Computed values

rev-vdW-DF2 run on hydroxylated α-cristobalite SiO2(101) (single silanols, 4.9 OH/nm²), band of the bend of OH bonded to Si (mixed with the motion of the slab's own bonds; one mode per cell) at the reacting site after the step O-SiMe3* + SiH2Cl2 → O-SiH2Cl* + SiMe3Cl (earlier: SiMe3(NMe2) binds at O-H and loses NMe2 as HNMe2), cell covering 1.6 square nanometres (remark: not checked against measurements; the product may have lower forms; less sure, as it couples to atoms that were held) finished: infrared intensity I_⊥ (per cell, field perpendicular to the surface plane) = 37 km/mol
r2SCAN+rVV10 run on β-Si3N4(0001) with 6.0 NH2 and 6.0 NH per nm², band of the rock of CH2 bonded to C and Si (mixed with the rock of CH2 bonded to two C; one mode per cell) at the reacting site after the step N-H* + Si(nPr)(OMe)3 → N-Si(nPr)(OMe)2* + MeOH, 1.5 nm² cell (remark: not checked against measurements; the product may have lower forms) finished: infrared intensity I_⊥ (per cell, field perpendicular to the surface plane) = 5.2 km/mol
PBEsol run on (2×1)-reconstructed Si(100) surface with each dimer atom capped by a single H, band of the C-C stretch of CH bonded to two C and Hf (mixed with the bend of CH bonded to two C and Hf; C-C stretch of CH3 bonded to C; the 3rd highest in wavenumber of 3 such; one mode per cell) at the reacting site after the step Si-H* + Hf(MeCp)2Me(OMe) → Si-Hf(MeCp)2(OMe)* + CH4, cell covering 1.2 square nanometres (remark: not checked against measurements; the product may have lower forms; rough, from few k-points) finished: total in-plane IR intensity per cell (both components added) = 0.7 km/mol